At the r²SCAN+U level, AcCrO3 (Pm-3m, no. 221) shows an occupation n_3d per Cr atom of 4.1, an occupied Cr 3d band centre relative to the VBM of -2.38 eV, an occupation n_6d per Ac atom of 1.0, an occupied Ac 6d band centre relative to the VBM of -3.60 eV, an occupation n_5f per Ac atom of 0.4 and an occupied Ac 5f band centre relative to the VBM of -3.16 eV.
At the r²SCAN+rVV10 level, C18H10BF2N3 (P-1, no. 2) shows an occupation n_2p per C atom of 2.6, an occupied C 2p band centre relative to the VBM of -5.33 eV, an occupation n_1s per H atom of 0.7, an occupied H 1s band centre relative to the VBM of -6.29 eV, an occupation n_2p per B atom of 1.0 and an occupied B 2p band centre relative to the VBM of -7.37 eV.
According to r²SCAN, MgAgSn2 (P4/mmm, no. 123) has an occupation n_4d per Ag atom of 9.8, a mean energy of the filled silver 4d states measured from the Fermi level of -5.16 eV, an occupation n_5s per Sn atom of 1.7, a mean energy of the filled tin 5s states measured from the Fermi level of -7.07 eV, an occupation n_5p per Sn atom of 3.0 and a mean energy of the filled tin 5p states measured from the Fermi level of -3.29 eV.
According to r²SCAN, Ti6MnCo5 (Immm, no. 71) has an occupation n_3d per Ti atom of 2.9, a mean energy of the filled titanium 3d states measured from the Fermi level of -2.28 eV, an occupation n_3d per Mn atom of 6.1, a mean energy of the filled manganese 3d states measured from the Fermi level of -1.54 eV, an occupation n_3d per Co atom of 7.8 and a mean energy of the filled cobalt 3d states measured from the Fermi level of -2.57 eV.
According to r²SCAN, LaPt2In (P6_3/mmc, no. 194) has an occupation n_5s per In atom of 1.2, a mean energy of the filled indium 5s states measured from the Fermi level of -6.28 eV, an occupation n_5p per In atom of 2.0 and a mean energy of the filled indium 5p states measured from the Fermi level of -3.46 eV.
At the r²SCAN level, SrRh2F11 (I4/mcm, no. 140) shows an occupation n_4d per Rh atom of 6.5, an occupied Rh 4d band centre relative to the VBM of -4.10 eV, an occupation n_2p per F atom of 5.5 and an occupied F 2p band centre relative to the VBM of -3.66 eV.
At the r²SCAN level, ZrRh2Zn (P4/mmm, no. 123) shows an occupation n_4d per Zr atom of 2.9, a mean energy of the filled zirconium 4d states measured from the Fermi level of -3.13 eV, an occupation n_4d per Rh atom of 8.5, a mean energy of the filled rhodium 4d states measured from the Fermi level of -2.82 eV, an occupation n_3d per Zn atom of 10 and a mean energy of the filled zinc 3d states measured from the Fermi level of -7.33 eV.
According to r²SCAN+U, LaMgMnSnO6 (Pc, no. 7) has an occupation n_5d per La atom of 1.2, an occupied La 5d band centre relative to the VBM of -3.25 eV, an occupation n_4f per La atom of 0.2, an occupied La 4f band centre relative to the VBM of -2.27 eV, an occupation n_3d per Mn atom of 4.9 and an occupied Mn 3d band centre relative to the VBM of -3.45 eV.
At the r²SCAN+rVV10 level, C8H22I6N2Pb (P2_1/c, no. 14) shows an occupation n_6p per Pb atom of 1.6, an occupied Pb 6p band centre relative to the VBM of -3.16 eV, an occupation n_2p per C atom of 3.0, an occupied C 2p band centre relative to the VBM of -5.27 eV, an occupation n_5p per I atom of 5.3 and an occupied I 5p band centre relative to the VBM of -1.33 eV.
At the r²SCAN level, LaTcNiSi2 (I-4m2, no. 119) shows an occupation n_5d per La atom of 2.2, a mean energy of the filled lanthanum 5d states measured from the Fermi level of -2.85 eV, an occupation n_4f per La atom of 0.2, a mean energy of the filled lanthanum 4f states measured from the Fermi level of -2.03 eV, an occupation n_4d per Tc atom of 6.4 and a mean energy of the filled technetium 4d states measured from the Fermi level of -2.31 eV.
At the r²SCAN+rVV10 level, DySBr (Pmmn, no. 59) shows an occupation n_5d per Dy atom of 1.8, an occupation n_3p per S atom of 4.7, an occupied S 3p band centre relative to the VBM of -1.54 eV, an occupation n_4p per Br atom of 5.4 and an occupied Br 4p band centre relative to the VBM of -1.77 eV.
According to r²SCAN, Mn2FeAl3 (P4/mmm, no. 123) has an occupation n_3d per Mn atom of 5.9, a mean energy of the filled manganese 3d states measured from the Fermi level of -2.36 eV, an occupation n_3d per Fe atom of 6.8, a mean energy of the filled iron 3d states measured from the Fermi level of -2.91 eV, an occupation n_3p per Al atom of 2.5 and a mean energy of the filled aluminum 3p states measured from the Fermi level of -4.01 eV.